DFT results

HSE06@PBE gives a sheet of WMoSe3Te (P2/m) (1 layer) (remark: doubtful) a valence band maximum below the vacuum level of 5.0 eV.